| Compound | Space group | Method | Result |
|---|---|---|---|
| Pb4Y3F17 | R-3 | r²SCANh | calculated least direct gap 6.49 eV; density 7.09 g/cm³; energy above competing phases -21 meV/atom |
| Si3I6Cl2 | C2 | rev-vdW-DF2 | net moment 0.0 μB per atom |
| La2CuAlO6 | R-3 | HSE06 hybrid DFT | largest atomic moment 1.13 μB; magnetisation 0.00 T; lead of parallel spins over the best other order -11 meV per magnetic atom |
| MgMo6S8 | R-3 | GGA-PBE | density 5.18 g/cm³; energy above competing phases 45 meV/atom; cohesive energy 5.03 eV/atom; states at Fermi level 0.59 per eV per atom |
| Na2EuHg2 | P-3m1 | GGA-PBE | largest atomic moment 6.91 μB; magnetisation 0.00 T; size of the spin polarisation at Fermi level 0.0 %; lead of parallel spins over the best other order -2 meV per magnetic atom |
| Hf4OsIr3 | Im-3m | r2SCAN meta-GGA | net moment 0.0 μB per atom |
| B2SeS | R3m | r²SCAN+rVV10 | density 3.68 g/cm³; energy above competing phases 38 meV/atom; cohesive energy 4.90 eV/atom |
| Zr4Sb2H | I4/mmm | r2SCAN meta-GGA | energy of formation -0.7 eV per atom |